First-principles data

When Cu3MnSe2S2 (space group Cmm2) is calculated with WC, the net magnetic moment is 0.25 μB/atom. We ran SOGGA on Fe12Co3Ni (space group Pm-3m) and found that its net magnetic moment is 2.22 μB/atom. We ran LDA on GaCoF6 (space group R-3) (external pressure of 10 GPa) and found that its net magnetic moment is 0.50 μB/atom. When Co2NiAl (space group Fm-3m) (+0.8% [111] uniaxial strain) is calculated with SCAN, the net magnetic moment is 0.75 μB/atom. When GdCo2Ge2 (space group I4/mmm) is calculated with r2SCAN, the net magnetic moment is 0.00 μB/atom. We ran HSE06 on SrCuMnGe2 (space group I-4m2) (+1% [001] uniaxial strain) and found that its net magnetic moment is 0.83 μB/atom. We ran OFR2 on CrTi2HfN4 (space group R3m) (at 4 GPa) and found that its net magnetic moment is 0.27 μB/atom. We ran LDA on CoNi7 (space group Fm-3m) and found that its net magnetic moment is 0.73 μB/atom.